Simulation summary

InAl4N5 [I-4m2] was studied in DFT-PBEsol, where its volume per atom equals 11 Å³/atom.